Simulation summary

- KYSe2 (space group R-3m): r2SCAN+rVV10 V/N 28.5 Å³/atom
- Li2YBiTe4 (space group P2/m): r2SCAN+rVV10 energy above the ground-state hull 10 meV per atom, cohesive energy E_c 3.58 eV atom⁻¹, ρ 5.90 g/cm³, SOC-corrected formation energy -1.023 eV atom⁻¹
- BaCu2MnCl8 (space group C2/m): r2SCAN+U+rVV10 CBM effective mass 1.80 m0
- YZn2Ga (space group Amm2): r2SCAN imaginary part of the interband dielectric function at 0.5 eV 35, imaginary part of the interband dielectric function at 0.75 eV 40, imaginary part of the interband dielectric function at 1 eV 36, imaginary part of the interband dielectric function at 1.25 eV 30, imaginary part of the interband dielectric function at 1.5 eV 29, imaginary part of the interband dielectric function at 2 eV 25
- Hf2Cr3Fe (space group C2/m): r2SCAN formation energy 0.04 eV atom⁻¹
- C4H8O2S2 (space group P2_1/c): r2SCAN+rVV10 electric field gradient (EFG) V_zz at oxygen nuclei 16.4 ×10²¹ V/m², EFG asymmetry (O) 0.24, modulus of the oxygen nuclear quadrupole coupling e²Qq/h 10.1 MHz, maximum oxygen nuclear quadrupole resonance (NQR) frequency 3.00 MHz, electric field gradient (EFG) V_zz at sulfur nuclei -18.7 ×10²¹ V/m², EFG asymmetry (S) 0.36
- FeIr5Al6 (space group Cmmm): r2SCAN V/N 13.1 Å³/atom
- Y3BiO7 (space group P-1): r2SCAN shifted to the HSE06 gap n(0) 2.05, high-frequency dielectric constant 4.18, refractive index n (λ = 589 nm) 2.11, optical anisotropy Δn in the long-wavelength limit 0.079, 589 nm birefringence 0.088, reciprocal dispersive power 19
- Sc2AgSn4 (space group I4/mmm): r2SCAN Drude plasma energy ħΩ_p 5.36 eV, √⟨v_F²⟩ 7.74 ×10⁵ m/s, ρλ 14.4 ×10⁻¹⁶ Ω m², plasma frequency along the direction where it is lowest 4.60 eV, largest principal plasma frequency 5.70 eV, ρ × λ (best axis) 13.4 ×10⁻¹⁶ Ω m²
- YNi4As2 (space group R-3m): r2SCAN electric field gradient (EFG) V_zz at yttrium nuclei -2.84 ×10²¹ V/m², EFG asymmetry (Y) 0.00, electric field gradient (EFG) V_zz at arsenic nuclei -4.44 ×10²¹ V/m², EFG asymmetry (As) 0.00, modulus of the arsenic nuclear quadrupole coupling e²Qq/h 33.4 MHz, maximum arsenic nuclear quadrupole resonance (NQR) frequency 16.7 MHz
- CuCd(AsO4)(OH) (space group Pnma): r2SCAN net magnetization 0.00 μB/atom
- YRuAl (space group Pbcm): r2SCAN Bader partial charge averaged over Y sites 1.58 e, Bader partial charge averaged over Ru sites -2.84 e, Bader partial charge averaged over Al sites 1.27 e
- Sb2TeI (space group R-3m): r2SCAN+rVV10 calculated band-gap energy 0.36 eV
- BaAgZnSb2 (space group I-4m2): r2SCAN+rVV10 V/N 27.1 Å³/atom
- Li2La2Rh4B (space group I4/mmm): r2SCAN Rh–B nearest-neighbor distance 2.08 Å, Li–B nearest-neighbor distance 2.40 Å, La–Rh nearest-neighbor distance 2.95 Å
- SnVF4 (space group Cmmm): r2SCAN+U VBM offset between the two spin channels 1.84 eV, opposite-spin conduction band edge above the CBM 0.03 eV
- C11H18Cl2N4OZn (space group P-1): r2SCAN+rVV10 Zn–Cl nearest-neighbor distance 2.22 Å, H–Cl nearest-neighbor distance 2.25 Å
- Sr2LaSi6 (space group P6/mmm): r2SCAN V/N 22.4 Å³/atom
- TaNiAs2 (space group Pnma): r2SCAN perceptual lightness L* 74, redness (a*) 2, CIE b* 3, chroma C* 3
- Ca2Au4InGe3 (space group P-4m2): r2SCAN K_0 81 GPa
- La4Zr3O12 (space group P1): r2SCAN modulus of rigidity (G) 53.5 GPa, E-modulus 138 GPa, Poisson ratio (ν) 0.29, ρ 6.07 g/cm³, bulk modulus 96.8 GPa, universal anisotropy index A^U 1.4
- SrCaMnO4 (space group I4mm): r2SCAN+U shifted to the HSE06 gap calculated excess of the optical onset over the energy gap 0.22 eV, energy at which direct absorption first reaches 10 per micrometre 3.40 eV, optical absorption coefficient for vertical transitions at a wavelength of 589 nm 0.00 per μm, ideal solar conversion efficiency of a 0.5 micron thick PV cell without phonon-assisted absorption 8.5 %
- CeFe2Al8 (space group Pbam): r2SCAN mean Ce Bader volume 21.5 Å³, mean Fe Bader volume 29.8 Å³, mean Al Bader volume 12.2 Å³
- CuHg2F8 (space group C2/m): r2SCAN mean Cu Bader volume 6.7 Å³, mean Hg Bader volume 15.8 Å³, mean F Bader volume 13.0 Å³